First-principles data

K2TlCo8Te8 (space group P4/mmm), double counting: fixed, bands: r2scan, kelvin: 600, wavelength: 5000 | r2SCAN+DMFT at 600 K with no U on the anions and a fixed double counting | band gap in the paramagnetic state (DMFT optics) 0.0 eV | DMFT-calculated reflectivity R at λ = 5000 nm 81 % | optical absorption coefficient α at λ = 5000 nm (DMFT) 20.6 per μm | DMFT optical conductivity integrated up to 0.5 eV, normalized to the band-structure value 85 % | DMFT solar absorptance of a flat surface 62 % | visible light transmittance of a 10 nm metal film (DMFT) 60 %
LiCa2NiN2 (space group Pmmm), double counting: following, bands: r2scan, kelvin: 600, wavelength: 5000 | r2SCAN+DMFT at 600 K with no U on the anions | band gap in the paramagnetic state (DMFT optics) 0.0 eV | DMFT-calculated reflectivity R at λ = 5000 nm 71 % | optical absorption coefficient α at λ = 5000 nm (DMFT) 23.6 per μm | DMFT optical conductivity integrated up to 0.5 eV, normalized to the band-structure value 78 % | DMFT solar absorptance of a flat surface 73 % | visible light transmittance of a 10 nm metal film (DMFT) 73 %
Cu2NiMnO4 (space group C2/c), double counting: following, bands: r2scan, kelvin: 600, wavelength: 633 | r2SCAN+DMFT at 600 K with no U on the anions | band gap in the paramagnetic state (DMFT optics) 1.9 eV | DMFT-calculated reflectivity R at λ = 633 nm 24 % | optical absorption coefficient α at λ = 633 nm (DMFT) 1.5 per μm | DMFT absorption onset (α = 5 μm⁻¹) in the insulating state 2.2 eV | solar absorptance α_s of the 200 nm insulating film (DMFT) 31 %
orthorhombic CaVO3 (space group Pnma), double counting: following, bands: r2scan, kelvin: 600, wavelength: 5000 | r2SCAN+DMFT at 600 K with no U on the anions | band gap in the paramagnetic state (DMFT optics) 0.0 eV | DMFT-calculated reflectivity R at λ = 5000 nm 94 % | optical absorption coefficient α at λ = 5000 nm (DMFT) 32.5 per μm | DMFT optical conductivity integrated up to 0.5 eV, normalized to the band-structure value 73 % | DMFT solar absorptance of a flat surface 66 % | visible light transmittance of a 10 nm metal film (DMFT) 92 %
Sr3RuO5 (space group P4/mmm), double counting: following, bands: r2scan, kelvin: 600, wavelength: 633 | r2SCAN+DMFT at 600 K with no U on the anions | band gap in the paramagnetic state (DMFT optics) 0.0 eV | DMFT-calculated reflectivity R at λ = 633 nm 10 % | optical absorption coefficient α at λ = 633 nm (DMFT) 4.1 per μm | DMFT optical conductivity integrated up to 0.5 eV, normalized to the band-structure value 81 % | solar absorptance α_s of the smooth metallic surface (DMFT) 72 % | daylight transmittance at a film thickness of 10 nm from dynamical mean-field theory 87 %
YFeB4 (space group Pbam), double counting: fixed, bands: r2scan, kelvin: 600, wavelength: 5000 | r2SCAN+DMFT at 600 K with a fixed double counting | band gap in the paramagnetic state (DMFT optics) 0.0 eV | DMFT-calculated reflectivity R at λ = 5000 nm 82 % | optical absorption coefficient α at λ = 5000 nm (DMFT) 22.9 per μm | DMFT optical conductivity integrated up to 0.5 eV, normalized to the band-structure value 96 % | DMFT solar absorptance of a flat surface 53 % | visible light transmittance of a 10 nm metal film (DMFT) 31 %
Cu13Al2SnS16 (space group I-42m), double counting: fixed, kelvin: 600, wavelength: 555 | r2SCAN+DMFT at 600 K with no U on the anions and a fixed double counting | band gap in the paramagnetic state (DMFT optics) 0.0 eV | DMFT-calculated reflectivity R at λ = 555 nm 14 % | optical absorption coefficient α at λ = 555 nm (DMFT) 19.6 per μm | DMFT optical conductivity integrated up to 0.5 eV, normalized to the band-structure value 102 % | solar absorptance α_s of the smooth metallic surface (DMFT) 52 % | visible light transmittance of a 10 nm metal film (DMFT) 80 %
NbMn (space group Pm-3m), double counting: fixed, bands: r2scan, kelvin: 600, wavelength: 5000 | r2SCAN+DMFT at 600 K with a fixed double counting | band gap in the paramagnetic state (DMFT optics) 0.0 eV | DMFT-calculated reflectivity R at λ = 5000 nm 95 % | optical absorption coefficient α at λ = 5000 nm (DMFT) 45.9 per μm | DMFT optical conductivity integrated up to 0.5 eV, normalized to the band-structure value 90 % | DMFT solar absorptance of a flat surface 36 % | visible light transmittance of a 10 nm metal film (DMFT) 10 %
Mn3FeTe4 (space group P-3m1), double counting: fixed, bands: r2scan, kelvin: 600, wavelength: 5000 | r2SCAN+DMFT at 600 K with no U on the anions and a fixed double counting | band gap in the paramagnetic state (DMFT optics) 0.0 eV | DMFT-calculated reflectivity R at λ = 5000 nm 74 % | optical absorption coefficient α at λ = 5000 nm (DMFT) 16.4 per μm | DMFT optical conductivity integrated up to 0.5 eV, normalized to the band-structure value 59 % | DMFT solar absorptance of a flat surface 54 % | visible light transmittance of a 10 nm metal film (DMFT) 42 %
Ti3N2Cl2 (space group R-3m), double counting: following, bands: r2scan, kelvin: 600, wavelength: 633 | r2SCAN+DMFT at 600 K with no U on the anions | band gap in the paramagnetic state (DMFT optics) 0.0 eV | DMFT-calculated reflectivity R at λ = 633 nm 55 % | optical absorption coefficient α at λ = 633 nm (DMFT) 52.9 per μm | DMFT optical conductivity integrated up to 0.5 eV, normalized to the band-structure value 92 % | solar absorptance α_s of the smooth metallic surface (DMFT) 46 % | daylight transmittance at a film thickness of 10 nm from dynamical mean-field theory 52 %
NaCoAs (space group P4/nmm), double counting: fixed, bands: r2scan, kelvin: 600, wavelength: 5000 | r2SCAN+DMFT at 600 K with no U on the anions and a fixed double counting | band gap in the paramagnetic state (DMFT optics) 0.0 eV | DMFT-calculated reflectivity R at λ = 5000 nm 87 % | optical absorption coefficient α at λ = 5000 nm (DMFT) 29.3 per μm | DMFT optical conductivity integrated up to 0.5 eV, normalized to the band-structure value 88 % | DMFT solar absorptance of a flat surface 57 % | visible light transmittance of a 10 nm metal film (DMFT) 59 %
K2NiF4-type distrontium ruthenate, double counting: following, bands: r2scan, kelvin: 600, wavelength: 633 | r2SCAN+DMFT at 600 K with no U on the anions | band gap in the paramagnetic state (DMFT optics) 0.0 eV | DMFT-calculated reflectivity R at λ = 633 nm 13 % | optical absorption coefficient α at λ = 633 nm (DMFT) 7.5 per μm | DMFT optical conductivity integrated up to 0.5 eV, normalized to the band-structure value 77 % | solar absorptance α_s of the smooth metallic surface (DMFT) 69 % | daylight transmittance at a film thickness of 10 nm from dynamical mean-field theory 80 %